r2SCAN+rVV10 gives an inhibitor layer of hexafluoroacetylacetone (enol) (bound by Hhfac + OH* → C5HO2F6* + H2O) on a-SiO2 slab with 4.1 surface OH per nm² (1.45 nm² cell) (remark: this method missed its lab check on layers' densities and losses; one patch of a glass that a learned potential made; the full layer is unfavourable at 200 °C and 100 Pa; the slab has a lower form; this layer may not form) an areal density at saturation (limit: no sites left, or further molecules bound more than 0.5 eV less strongly than the first) of 2.8 molecules per nm².